Calculated properties

compound	symmetry	case	functional	remark	result
baddeleyite (ZrO2)	-	carbon interstitial (C_i), total magnetization (μB): 1 for q = +1, 0 for q = 0	DFT (r2SCAN)	one charge is never the lowest (negative U); such energies were too low in their lab check	vertical emission energy if radiative (electron capture at charge +1) 0.05 eV; vertical photoionization energy (electron release from charge 0) 2.59 eV
amorphous In2O3	-	O atom (neighbours In at 2.13 Å (which has 4 O), In at 2.16 Å (6 O), In at 2.19 Å (5 O); 2.75 Å from the defect) at interstitial H (charge -1; as H on metal; nearest metals In at 1.8 Å, In at 2.0 Å, In at 3.1 Å, In at 3.2 Å and In at 3.2 Å)	r2SCAN ΔSCF	not checked against measurements; a learned potential made the glass; usually not the lowest form at this charge; without the cell's charged background, about 0.2 eV higher per unit of positive charge	core-level O 1s binding-energy shift (relative to its element's mean in the defect-free film) -0.70 eV
β-Si3N4(10-10) surface with 4.5 NH2 groups and 4.5 NH groups per nm²	-	etch step (*N)SiF3 + HF(g) + NH3(g) → *NH + NH3(g) + SiF4(g) (HF breaking the last Si-N back bond, with NH3 as the proton's relay; once the site has reacted with 2 HF; the site also has a dative bond to *NH2), simulation box with 1.32 nm² in-plane area	r2SCAN+rVV10	-	zero-point correction to the activation barrier (from the adsorbed state) 0.00 eV; zero-point correction to the transition-state energy (relative to the separated reactants) 0.14 eV; zero-point correction to the co-adsorption energy of both molecules before reaction 0.14 eV; zero-point correction to the reaction energy (from the separated reactants to the separated products) 0.04 eV
bare Cu(111)	-	C atom (in C8H13Pt; bonded to 3 C and Pt) of the adsorbed product of the step Pt(MeCp)Me3 → Pt(MeCp)Me2* + Me*, coverage 1.14 per nm²	PBEsol ΔSCF on r2SCAN+rVV10 geometries	its lab check passed, but had no case like this; the product may have lower forms	core-level C 1s binding energy (from the Fermi level, calibrated to one measured line) 285.04 eV
amorphous oxide with a metal composition of In:Ga:Zn = 5:1:3	-	O atom (bonded to 2 In and 2 Zn; 3.28 Å from the defect) at an O vacancy (charge 0; the missing O was bonded to 1 In, 1 Ga and 1 Zn; nearest metals Ga at 1.4 Å, Zn at 1.6 Å, In at 2.1 Å, Zn at 3.3 Å and Zn at 3.4 Å)	LAK on r2SCAN geometries	such values missed their lab check; a learned potential made the glass	quadrupole coupling C_Q of ¹⁷O -1.17 MHz
4H-SiC	P6_3mc, no. 186	scandium-arsenic pair (Sc_Si–As_Si), 4H polytype, charge +1, spin 1/2, on the hexagonal site of Si and the quasi-cubic site of Si, about Cs symmetry, nucleus: C with 4 Si at 1.87 to 1.90 Å, 2.79 Å from the atom with the most spin, mean of 2 alike	hybrid DFT (HSE06)	-	isotropic ¹³C hyperfine coupling a 16.9 MHz; axial ¹³C hyperfine coupling b (A∥ = a + 2b) 7.53 MHz; net spin on the atom (in its Voronoi cell) 0.068 electrons; net s spin on the atom (in its PAW sphere) 0.004 electrons; net p spin on the atom (in its PAW sphere) 0.040 electrons
HfZrO4	Pc	Ge on Hf's site, net spin 0 μB at charge 0 and 1 μB at charge -1	hybrid DFT (HSE06)	one charge is never the lowest (negative U); such energies were too low in their lab check	vertical photoionization energy (electron release from charge -1) 3.28 eV
reaction Mo((CH3)3CN)Cl2* → Mo((CH3)3CN)Cl* + Cl* on Mo(110)	-	-	harmonic transition-state theory on optB88-vdW//rev-vdW-DF2	the same calculation in rev-vdW-DF2 missed its lab check on barriers; no saddle, as the path falls straight to the products	log10 of the backward rate constant in s⁻¹ (300 °C, per site at unit coverages) 6.8
antipolar orthorhombic (Pbca) ZrO2 doped with 12.5 cat.% Y, charge-compensated by oxygen vacancies on 3.12% of the O sites	-	Zr28Y4O62 SQS supercell, one configuration, matched to the polar phase's (001) plane at +2% biaxial strain, own lowest-energy orientation	HSE06 on r2SCAN+rVV10 geometries	not checked against measurements; a more distorted form of the stress-free polar phase is lower	highest filled level relative to the polar Pca21 film's (aligned at the anions) -0.08 eV; lowest empty level relative to the polar Pca21 film's (aligned at the anions) 0.25 eV
diffusion of Mg along the (10-11)[1-210] symmetric tilt GB in hcp Ru	-	-	DFT (PBEsol)	the same calculation in r2SCAN missed its lab check	activation energy including any defect formation (along [1-210]) 3.77 eV; activation energy including any defect formation (along [10-1-2]) 4.44 eV; activation energy in the easiest direction minus the bulk's -1.39 eV; activation energy in the easiest direction minus the bulk's, plus the segregation energy -1.71 eV
(001) facet of monoclinic-phase HfO2, fluorinated to 7.6 bridging F per nm²	-	surface Hf atom (bonded to 4 O and 2 F, and to N of the adsorbate; 1.0 Å below the adsorbate-free surface's top heavy atom) beside intact adsorbed HNMe2, surface coverage 0.95 nm⁻²	r2SCAN ΔSCF on r2SCAN+rVV10 geometries	its lab check passed, but had no case like this; one of several forms of this termination; the surface is metastable, as it has a lower form; its calibration, in a metal, may not carry over; less sure for a transition metal in a compound	core-level Hf 4f7/2 binding energy (from the vacuum level of the adsorbate-free surface, calibrated to one measured line) 22.54 eV
ZrSi2	Cmcm, no. 63	brittle cleavage parallel to the (100) crystallographic plane, C49 phase with c < a < b, cleaved so that one atomic plane's atoms go partly to each side, leaving 1 Zr and 1 Si per cell on top of one surface and 1 Zr and 3 Si per cell on the other	DFT (r2SCAN)	-	longitudinal elastic stiffness along the plane's normal 249 GPa
c-BN	-	vacancy-sulfur pair (Va_B–S_N), charge +1, spin 1/2, about Cs symmetry, nucleus: N with 3 B at 1.53 to 1.56 Å, 2.86 Å from the atom with the most spin	hybrid DFT (HSE06)	may be spin-contaminated	principal ¹⁴N hyperfine value (smallest in size) -22.4 MHz; principal ¹⁴N hyperfine value (middle in size) -23.0 MHz; principal ¹⁴N hyperfine value (largest in size) -111 MHz; core-polarization part of the isotropic ¹⁴N hyperfine coupling 28.8 MHz
pristine Cu2O(111)	-	ordered monolayer of the phosphonic acid C4H11O3P (R-PO(OH)2 → RPO3H* + H*, R = butyl, H* on a surface anion), surface density 4.84 molecules per nm², 3 in each cell	rev-vdW-DF2	this kind of calculation missed its lab check; such tilts were far too large; a non-stoichiometric surface may be more stable; not every molecule is bonded to the surface; protons moved, so the layer isn't quite the equation's product; includes a rearrangement of the surface	mean tilt of the tails from the surface normal 34.7 degrees
Si-for-Ti substitution in the TiN(001)/a-HfO2/TiN(001) stack	-	interface 1, electrode-side interfacial plane, coordination 5 N + 1 O, 8.6×10^13 cm^-2	LAK	one site in one model	Bader charge of the Si atom 3.14 e
bare low-quartz SiO2(0001) closed by Si-O-Si bridges	-	band of the rock of CH3 bonded to N (mixed with the antisymmetric N-C stretch of CH3 bonded to N; the 4th highest in wavenumber of 4 such; one mode per cell) at the reacting site after the step SiMe3(NMe2) → SiMe3* + NMe2*, computational cell 1.4 nm² in area	r2SCAN+rVV10	such values missed their lab check in r2SCAN+rVV10; the product may have lower forms	harmonic wavenumber 1081 cm-1; harmonic wavenumber with D in place of H 838 cm-1
Al(C2H5)3 adsorbed on Al/Ir-terminated IrAl(110) precovered with 15.6 Ir per nm²	-	1.02 nm² cell	RPBE//rev-vdW-DF2	the same calculation in rev-vdW-DF2 missed its lab check on clean surfaces; a bond is so stretched that an adsorbate may be little more than its pieces; an adsorbed state may be short-lived; it may split as it lands	adsorption energy (negative if bound) -1.42 eV
Co(0001) (clean surface)	-	surface Co atom (bonded to H and 9 Co, and to B of the adsorbate; 0.1 Å above the adsorbate-free surface's top heavy atom; one of 2 alike) beside the adsorbed product of the step B2H6 → H* + B2H5* (B2H6 dissociates at its B-H bond), surface coverage 1.19 nm⁻²	RPBE ΔSCF on r2SCAN+rVV10 geometries	its lab check passed, but had no case like this; its calibration, in a metal, may not carry over; the product may have lower forms; about the mean of a spin-split line	core-level Co 2p3/2 binding energy (from the Fermi level, calibrated to one measured line) 778.20 eV
gaseous dmp	-	name: 3-dimethylaminopropyl radical	G0W0@ωB97X-D3(BJ)//ωB97X-D3(BJ)	not checked against measurements	binding energy of occupied level 13 (counted from the highest, with levels of like energy grouped) 18.8 eV; binding energy of occupied level 14 (counted from the highest, with levels of like energy grouped) 20.0 eV; binding energy of occupied level 15 (counted from the highest, with levels of like energy grouped) 20.4 eV; binding energy of occupied level 16 (counted from the highest, with levels of like energy grouped) 22.1 eV; binding energy of occupied level 17 (counted from the highest, with levels of like energy grouped) 22.9 eV; binding energy of occupied level 18 (counted from the highest, with levels of like energy grouped) 24.7 eV
O-precovered Rh(111) (6.0 O per nm²) with adsorbed CCHCHCHCCHCHC	-	slab area 1.01 × 10⁻¹⁴ cm² per cell	rev-vdW-DF2	this method missed its lab check on clean surfaces; the layer rearranges into a higher form than its reference, and a lower one may exist	change in adsorption energy from the clean surface (positive if weaker) 1.70 eV
cubic diamond (C)	-	beryllium-beryllium pair (Be_C–Be_C), charge +1, spin 1/2, about Cs symmetry, nucleus: Be with 6 C at 1.60 to 1.97 Å and 1 Be at 1.84 Å, part of the defect, 3.22 Å from the atom with the most spin	DD-PBE0 on HSE06 geometries	-	isotropic ⁹Be hyperfine coupling a 0.24 MHz; axial ⁹Be hyperfine coupling b (A∥ = a + 2b) -1.08 MHz; quadrupole coupling eQVzz/h of ⁹Be 1.74 MHz; net spin on the atom (in its Voronoi cell) 0.019 electrons
pristine GaN(10-10)	-	etch step CCl4(g) → CCl3 (on 2 Ga) + Cl (on 1 Ga), where the CCl3 is held only through its Cl, with no bond from its C to the surface (CCl4 breaking its C-Cl bond), simulation box with 0.99 nm² in-plane area	HSE06-D3(BJ)//r2SCAN+rVV10	a far lower form of the product probably exists; the path was followed in a higher electronic state	computed gap of the thin slab with its surface states (with the products adsorbed) 1.91 eV
InP	F-43m, no. 216	V_In defect at the 30° Shockley partial with In core, Burgers vector 1/6⟨112⟩, line along ⟨110⟩, glide plane (111), core structure: glide set, with its core atoms paired along the line, one defect per 16.7 Å of line	DFT (r2SCAN)	this method missed its lab check in Si; the core shifts or is rebuilt, so it depends on the defects' spacing; includes the potential of a charged line, which depends on the cell; a neighbour fills the vacancy at the core or in the bulk	binding energy to the dislocation (positive if they attract, Fermi level 0.56 eV above the valence band) 1.93 eV; binding energy to the dislocation (positive if they attract, Fermi level 1.01 eV above the valence band) 1.50 eV
rhombohedral LaAlO3	R-3c	Ca on La's site next to N on O's site, in its lowest form at each charge	hybrid DFT (HSE06)	rough, as the host's stress is far from linear; not checked against measurements	relaxation volume (charge +2, Fermi level at the valence band top) 7.0 Å³; relaxation volume (charge +2, Fermi level at the conduction band bottom) 4.1 Å³; slope of the formation energy with tensile biaxial strain in the (001) plane (charge +2, Fermi level at the valence band top) -169 meV/%; slope of the formation energy with tensile strain under uniaxial stress along [100] (charge +2, Fermi level at the valence band top, minimum over orientations) -154 meV/%; slope of the formation energy with tensile strain under uniaxial stress along [100] (charge +2, Fermi level at the valence band top, maximum over orientations) 64 meV/%